Simulation summary

With r2SCAN with HSE06 band edges, we obtain for Zr on Y's site in YBO2Se (space group Cmc21) a luminescence band width at 300 K for capture of a hole by the defect with charge 0 of 0.45 eV. With r2SCAN with HSE06 band edges, we obtain for Dy on Hf's site in Hf7TiO16 (space group P1) (site 1a at 0.97 0.99 0.49) a 300 K emission peak width (FWHM) for capture of a CBM electron by the 0 charge state of 0.69 eV.